{"formula": "bare bixbyite In2O3(111) surface", "case": "ligand transfer O* + CCl4 → O-CCl3* + Cl*, which hands Cl to a top In atom (originally bonded to 5 O), cell area 1.78 nm²", "xc": "RPBE//r²SCAN+rVV10", "remark": "not checked against measurements", "adsorption energy before reaction (negative if bound) [eV]": 0.28}
{"formula": "amorphous HfO2 with 6.7 OH per 100 Å² of surface", "case": "reaction C4H12NOSi* + H2O → C4H13NOSi + OH* at a full inhibitor layer of bis(dimethylamino)dimethylsilane (bound by SiMe2(NMe2)2 + H* → SiC4H12N* + C2H7N; 1.7 per nm²), supercell area of 1.19 nm²", "xc": "HSE06-D3(BJ)//r²SCAN+rVV10", "remark": "r2SCAN+rVV10 missed its lab check on layers' densities and losses; one patch of a glass that a learned potential made", "activation barrier (from the adsorbed state) [eV]": 0.62, "transition-state energy (relative to the separated reactants) [eV]": 0.02, "reaction energy (from the separated reactants to the adsorbed products) [eV]": -0.01, "reaction energy (from the separated reactants to the separated products) [eV]": 1.14, "desorption energy of the gaseous product [eV]": 1.16}
{"formula": "initially bare Al(111), after adsorbing 4.8 H per nm²", "case": "removal of one surface atom as AlH3(g), 0.83 nm² cell", "xc": "RPBE//r²SCAN+rVV10", "remark": "not checked against measurements; a rebuilt layer, which a real surface needn't reach; an upper bound", "removal energy (at the easiest site found, with any ligands taken from the surface) [eV]": 0.88}
{"formula": "boron carbide", "sg": "Cm", "case": "chlorine dopant on a carbon site, site 2a, first coordination shell 4 × B, average site–B distance 1.56 Å", "xc": "DD-RSH-CAM", "zero phonon line (hole capture at charge 0) [eV]": 2.26, "relaxation energy (hole capture at charge 0) [eV]": 0.29, "mean phonon energy (hole capture at charge 0) [meV]": 76, "classical barrier to nonradiative capture (hole capture at charge 0) [eV]": 3.39, "emission peak if radiative (hole capture at charge 0) [eV]": 1.97, "emission width at 300 K (hole capture at charge 0) [eV]": 0.37}
{"formula": "bare Ru(0001)", "case": "ordered monolayer of the phosphonic acid C8H19O3P (R-PO(OH)2 → RPO3* + H2, R = octyl)", "xc": "BEEF-vdW on rev-vdW-DF2 geometries", "remark": "not checked against measurements; a small difference, which magnifies errors", "reaction energy per added molecule (on going from 3.17 to 3.97 per nm², negative if favourable) [eV]": -2.3, "reaction energy per added molecule (on going from 3.97 to 4.54 per nm², negative if favourable) [eV]": -0.6}
{"formula": "amorphous InGaZnO4 of low density (4.75 g/cm³)", "case": "O atom (bonded to 1 In and 2 Ga; 3.36 Å from the defect) at interstitial H (charge +1; as a hydroxyl; nearest metals Ga at 2.4 Å, In at 2.7 Å, Ga at 3.3 Å, Zn at 3.5 Å and Ga at 3.7 Å)", "xc": "DFT (r2SCAN)", "remark": "not checked against measurements; a learned potential made the glass; without the cell's charged background, about 0.2 eV higher per unit of positive charge; with the core hole its sign may differ", "initial-state O 1s binding-energy shift (relative to its element's mean in the defect-free film) [eV]": 0.93, "initial-state O 1s binding-energy shift (relative to the same atom without the defect) [eV]": 0.82}
{"formula": "Au2Al", "sg": "Pnma", "case": "r2SCAN structure, axes b < a < c", "xc": "PBEsol + Boltzmann transport with a constant mean free path", "remark": "the same calculation in r2SCAN missed its lab check", "apparent carrier density from the size of the mean Hall coefficient at 295 K [×10²² cm⁻³]": 2.24, "Hall mobility at 295 K per nm of mean free path [cm²/(V s)]": 1.86}
{"formula": "fcc Cu(111) with one substitutional Al atom per cell in its top layer", "case": "89 Å² surface cell", "xc": "PBEsol + Boltzmann transport", "remark": "the same calculation in r2SCAN missed its lab check", "diffuseness 1 - p of electron scattering (share of drift momentum lost, 0 if specular)": 0.309, "added resistivity times thickness per surface of a thick film [μΩ cm nm]": 3.57, "diffuse-scattering cross-section per defect [Å²]": 9.6, "rise in resistivity times thickness over the clean surface's, scaled to one defect per nm² [μΩ cm nm]": 1.11}
{"formula": "NiCl(OH2)⁺ + Cl + 2e⁻ channel in electron ionization of gaseous NiCl2(OH2)", "xc": "CCSD(T)//ωB97X-D3(BJ)", "remark": "not checked against measurements", "thermochemical threshold energy at 0 K [eV]": 11.42}
{"formula": "ordered Hf0.5Zr0.5O2", "sg": "Pc", "case": "tungsten dopant on a hafnium site, polar orthorhombic phase, Hf and Zr in alternate (001) planes, charge +2, atom: Zr with 7 O at 2.12 to 2.26 Å, 3.7 Å from the defect", "xc": "PBEsol ΔSCF on r²SCAN geometries", "remark": "such values missed their lab check, which had only other elements", "core-level Zr 3d binding-energy shift (relative to the perfect crystal) [eV]": 0.41}
{"formula": "NH2 adsorbed on amorphous SiO2 with 2.1 OSiMe3 and 2.1 OH per nm²", "case": "coverage 0.69 per nm², reacted: its N on 1 Si, CH3 came loose from the slab, and in the surface 1 Si-C bond opened", "xc": "ωB97M-V//r²SCAN+rVV10", "remark": "not checked against measurements; one small patch, and a learned potential made the glass; the surface is metastable, as it has a lower form; other products may be lower", "reactive adsorption energy from the gas (negative if exothermic) [eV]": -0.99}
{"formula": "gas-phase reaction As(nPr)Cl2 → AsCl2 + nPr", "xc": "r²SCAN-D4//PBE0-D3(BJ)", "bond dissociation enthalpy at 298 K [kJ/mol]": 231.9}